Calculated properties

Ta(NH2)F5* → Ta(HF)(NH)F4* on the N-terminated ε-TaN(10-11) surface by optB88-vdW//rev-vdW-DF2 (remark: this method puts whole depositions too far uphill; a bond is so stretched that an adsorbate may be little more than its pieces) → reaction energy relative to isolated adsorbed species, without coadsorbate interactions 0.63 eV